Simulation summary

Within HSEsol, rhombohedral Co3Al3Si (R-3m) is found to have a density of states N(E) averaged over approximately EF ± 0.4 eV of 0.254 states/eV per atom, an electron spin polarization in an energy window around EF of 22.98 % and a maximum atom-resolved spin moment of 0.636 Bohr magnetons. Within r²SCAN+rVV10, a neutral vacant Ga site (5-fold site) in tetragonal Y2Ni4Ga3Si (P-4m2) (calculated in a cell of 30 atoms) is found to have a density of states N(E) averaged over approximately EF ± 0.4 eV of 0.616 states/eV per atom. Within DFT-r2SCAN, the (100) surface of WPt4Cu3 (I4/mmm) (7.8 Å film) is found to have an E_surf of 2.24 J/m2. Within DFT-HSE06, a (100)-oriented surface of orthorhombic PdAg3 (Pmmn) (4.7 Å thick film) is found to have a computed energy gap of 0.00 eV. Within HSEsol, orthorhombic Ag2In3Sn3 (C222) is found to have a density of states N(E) averaged over approximately EF ± 0.4 eV of 0.337 states/eV per atom. Within WC, Fe2Rh8PtAuGa4 (I4/mmm) is found to have a magnetization M of 0.49 μ_B/atom. tetragonal Hf2Au2In (P4_2/mnm) was studied in optB86b-vdW (remark: doubtful: it includes the strain energy of another functional's geometry), where its formation energy from the elements equals -0.48 eV/atom. Within DFT-r2SCAN, orthorhombic PtSi (Pnma) is found to have a density of states N(E) averaged over approximately EF ± 0.4 eV of 0.237 states/eV per atom. monoclinic TaTi2Ni3Al18 (C2) was studied in BLYP (remark: doubtful: it includes the strain energy of another functional's geometry), where its formation energy from the elements equals -0.27 eV/atom. Within HSEsol, a neutral Sn-on-Au antisite (next to 5 In and 3 Sb) in monoclinic Au4In3Sn3Sb2 (Cm) (calculated in a cell of 36 atoms) is found to have a density of states N(E) averaged over approximately EF ± 0.4 eV of 0.360 states/eV per atom. A neutral Ta-on-vanadium antisite in orthorhombic Ta2VRu5 (Pbam) (32-atom simulation cell, with respect to the elemental phases) was studied in SCAN (remark: doubtful: it includes the strain energy of another functional's geometry), where its formation energy E_f equals -0.13 eV. Within MS-B86bl, a neutral Pd vacancy (site 1 of 2) in HfPtPd2Te8 (P3m1) (36-atom cell) is found to have a density of states N(E) averaged over approximately EF ± 0.4 eV of 0.418 states/eV per atom.